Q: What does rev-vdW-DF2 give for adsorbed HN(CH3)2 on the Mo–Si-terminated t-MoSi2(110) surface (t = tetragonal) (remark: this method missed its lab check on binding energies)?
A: The Gibbs free energy change on adsorption (harmonic) at 200 °C and 10 Pa is -0.05 eV, the Gibbs free energy change on adsorption (harmonic) at 300 °C and 10 Pa is 0.20 eV and the Gibbs free energy change on adsorption (harmonic) at 400 °C and 10 Pa is 0.46 eV.